Simulation summary

r2SCAN with HSE06 band edges run on BaMg(CO3)2 (R-3c), interstitial Mg (remark: further charges may be stable) finished: unpaired electrons (charge +2) = 0.00, unpaired electrons (charge +1) = 1, unpaired electrons (charge 0) = 0.00